Calculated properties

compound  symmetry  method  result
tetragonal MgCdSe2  I-42d, #122  r2SCAN+rVV10  shear modulus 15.7 GPa; Young's modulus 42.8 GPa; Poisson ratio 0.36; density 4.50 g/cm³; hydrostatic bulk modulus 52.1 GPa; universal anisotropy index 1.3
hexagonal Sr6PtSb2  P-62m, #189  r2SCAN+rVV10  magnetisation 0.030 T; spin polarisation at Fermi level -50 %
Na3La2TiS6  C2/m  r²SCAN  electron mass (at 15° from a) 2.1 m_e; electron mass (at 15° from the normal to the ab plane) 3.1 m_e; electron mass (along b) 4.5 m_e
orthorhombic CaAcRhZn  Amm2, #38  r²SCAN  nearest neighbours (Rh–Zn) 2.63 Å; nearest neighbours (Ac–Rh) 3.09 Å; nearest neighbours (Ca–Zn) 3.10 Å
rhombohedral NiTeS2  R-3m, #166  r²SCAN  interband ε2 (0.5 eV) 70; interband ε2 (0.75 eV) 48; interband ε2 (1 eV) 39; interband ε2 (1.25 eV) 30; interband ε2 (1.5 eV) 19; interband ε2 (2 eV) 13
trigonal CaSiTeO6  P312, #149  r²SCAN  electron mass (in the ab plane) 0.50 m_e; electron mass (along c) 0.90 m_e
spinel CdAl2S4  -  r²SCAN  electron density of states mass 0.96 m_e; effective density of conduction states at 300 K 2.4e+19 per cm³; distance to the next conduction band 0.00 eV; hole mass 0.86 m_e; hole density of states mass 6.2 m_e; effective density of valence states at 300 K 3.9e+20 per cm³
rhombohedral RbNa2PuI6  R3, #146  r2SCAN+U  energy above hull 26 meV/atom; density 4.29 g/cm³
monoclinic Ba4IrAg  C2/c, #15  r²SCAN  resistivity times mean free path along worst axis 104 ×10⁻¹⁶ Ω m²
CaPdSn6  Amm2  r²SCAN  states at the Fermi level 0.42 per eV per atom
orthorhombic Ag3UCl8  C222, #21  r2SCAN+U  largest spin moment within a sphere 1.12 μB
tetragonal HfRh2Pd  P4/mmm, #123  r²SCAN  bulk modulus 224 GPa